First-principles data

At the HSE06 ΔSCF on r2SCAN geometries level, C replacing Si next to the H interstitial in low quartz (SiO2) (charge -1, atom: C with 1 H at 1.09 Å and 3 O at 1.40 to 1.41 Å, part of the defect) (remark: such values missed their lab check) shows a ΔEB(C 1s) relative to C_Si (q = 0) of -3.99 eV.